Calculated properties

monoclinic ZrO2 (space group #14), Ag_{Zr} defect, charge -3, atom: O with 2 Zr at 1.95 to 2.05 Å and 1 Ag at 2.26 Å, 2.3 Å from the defect; r2SCAN ΔSCF (remark: such values missed their lab check); O 1s core-level shift relative to the same site in the perfect crystal -1.09 eV; O 1s XPS chemical shift vs. the mean of all oxygen sites in the defect-free crystal -1.31 eV; initial-state term of ΔE_B(O 1s) (defective minus perfect crystal, same site) -0.96 eV; final-state term of the O 1s CLS (referenced to the equivalent site in the defect-free bulk) -0.13 eV
Ru (space group #194), randomly distributed substitutional V on Ru sites, 3.1 per 100 lattice sites; PBEsol; g(E_F), electronic density of states per atom at the Fermi level 0.81 states/(eV atom)
vacuum-separated HfO2 (111) slab containing 6 cation planes and constructed from the non-centrosymmetric orthorhombic structure (space group Pca2_1), polar axis c, with 1 × (OH⁻ added on the positive face and H⁺ added on the negative face), doped with 2 Al for Hf and 1 O vacancy per 45 Å² cell, dopants in the middle layers; one-shot HSE06 on r2SCAN+rVV10 orbitals and geometries (remark: not checked against measurements; the doped film is only metastable; sensitive to the arrangement of H; the k-mesh can miss a band edge); ionization energy I at the face with positive polarization charge 7.28 eV; ionization potential (IP) of the negative polar face 6.58 eV; depth of the conduction band minimum below the vacuum level of the positive polar face 1.74 eV; depth of the conduction band minimum below the vacuum level of the negative polar face 1.03 eV; theoretical VBM–CBM gap (counting any surface states) 5.54 eV
the aqueous equilibrium [Pt(C2O4)(H2O)2] ⇌ [Pt(C2O4)(OH)(H2O)]⁻ + H⁺, ligand, in any protonation state: oxalate; DLPNO-CCSD(T)/CBS//B3LYP-D4 plus ωB97M-V/SMD solvation with no outer waters and a literature proton hydration energy (remark: the same calculation in ωB97M-V/SMD missed its lab check; the method's mean absolute error on like measurements is 4.4 log units); negative base-10 logarithm of the acid dissociation constant at 25 °C 5.0
gas-phase adduct of Ru(OH)2Cl2 with H2O preceding protonolysis to Ru(OH)3Cl and HCl, singlet; PBE0-D3(BJ)//ωB97X-D3(BJ) (remark: not checked against measurements); enthalpy relative to the separated reactants at 298 K -89.7 kJ/mol
tetragonal SrTiO3, Mo_{Ti} defect, charge 0, spin 1, about C4h symmetry, nucleus: Mo with 6 O at 1.96 to 2.02 Å, part of the defect and with the most spin; DD-PBE0 on HSE06 geometries (remark: transition-metal guests' couplings missed their lab check; some of the distortion may be the host's own; the orbital term is left out, and may be large); isotropic hyperfine coupling constant a_iso of ⁹⁵Mo 71.5 MHz; anisotropic ⁹⁵Mo hyperfine constant b (A∥ = a + 2b) -13.4 MHz
reaction TiCl4* → TiCl3* + Cl* on Al-terminated γ-TiAl(110) precovered with 6.6 C2H5 per nm², 1.37 nm² cell; harmonic transition-state theory on rev-vdW-DF2 (remark: this method missed its lab check on clean surfaces' barriers; the saddle has no imaginary mode on a rigid slab; the surface itself rearranges; the layer rearranges into a higher form than its reference, and a lower one may exist; may include a further rebuilding of the surface; may be too fast, as any rise to the separated fragments isn't counted); log10 of the unblocked reaction probability per gas-surface encounter at 300 °C (no blocking by the layer) -13.8
the gas-phase insertion TaH3Cp2 + SiF2 → TaH2(SiHF2)Cp2; r2SCAN-D4//ωB97X-D3(BJ) (remark: the same calculation in ωB97M-V missed its lab check on transition metals' reaction enthalpies); enthalpy of reaction at 298 K -215.6 kJ/mol